With PBEsol, we obtain for cubic SrLaCu4 [F-43m] a heat of formation of 0.0 eV atom⁻¹.
Calculations on SrBeWO5 [C2/c] with r2SCAN+U yield a heat of formation of -2.8 eV atom⁻¹.